{"formula": "Ga3Bi", "sg": "P6_3/mmc, no. 194", "xc": "r²SCAN", "ε1 at 633 nm": -28, "imaginary relative permittivity (2nk) at 633 nm": 31}
{"formula": "ScPdGe", "sg": "Pnma, no. 62", "xc": "r²SCAN", "ε1 at 633 nm": 2.9, "imaginary relative permittivity (2nk) at 633 nm": 17}